{"formula": "Ge2Bi2Se5", "sg": "P-3m1", "case": "2D form, 1-layer slab", "xc": "r2SCAN+rVV10", "nearest-neighbor distance averaged over all atoms [Å]": 2.825, "thickness d from the bottommost to the topmost atom [Å]": 13.51, "unit-cell parameter a [Å]": 4.055}
{"formula": "(010)-oriented PtPdGeSi surface", "sg": "P2_1/m", "case": "3.6-Å-thick slab", "xc": "RPBE", "remark": "doubtful: it includes the strain energy of another functional's geometry", "surface energy [J/m^2]": 0.79}
{"formula": "MnCo", "sg": "P4/mmm", "xc": "PET-OMat-S (machine-learned potential)", "remark": "doubtful: the cell and its end members may not have kept one structure", "mixing energy relative to Mn and Co in the Fm-3m structure [meV per atom]": -9.241}
{"formula": "(100)-oriented ordered Si0.5Sn0.5 surface", "sg": "Ama2", "case": "H-terminated 6.3 Å slab", "xc": "GGA-PBEsol", "distance between the slab's top and bottom atomic planes, not counting H [Å]": 4.633, "shortest distance between non-H atoms [Å]": 2.369}